Calculated properties

In<sub>2</sub>B<sub>2</sub>PSb<sub>3</sub> (space group R3m) was studied in r2SCAN, where its near-Fermi-level density of states (DOS, window half-width ≈ 0.2 eV) equals 0.143 states/eV per atom.